Task: estimate the DFT (r2SCAN) result for calcium tetrafluoroberyllate [I4<sub>1</sub>/a, no. 88] (shear strain of +3.6% between the [110] and [001] directions).
Answer: lowest optical phonon at the zone centre (negative if imaginary) 140.8 cm⁻¹, mean electronic relative permittivity 2.137 and long-wavelength refractive index (mean over directions) 1.462
In experiments on unstrained CaBeF4 (I41/amd), the refractive index is 1.393 (at 589 nm, greatest principal value).

Task: estimate the DFT-PBEsol result for CdMgGe<sub>2</sub>P<sub>4</sub> [I-4, no. 82].
Answer: lowest optical phonon at the zone centre (negative if imaginary) 74.31 cm⁻¹, mean electronic relative permittivity 11.12, mean lattice thermal conductivity at 300 K 11.59 W/(m K), lattice thermal conductivity across the c axis at 300 K 11.78 W/(m K), lattice thermal conductivity along the c axis at 300 K 11.22 W/(m K) and mean lattice thermal conductivity at 300 K with a single isotope of each element 12.08 W/(m K)